| compound | space group | case | theory | computed electronic band gap [eV] |
|---|---|---|---|---|
| monoclinic SnSi4Ge2C | Cm, monoclinic | -4.5% (001) biaxial strain, out-of-plane dimension fixed | HISS | 0.00 |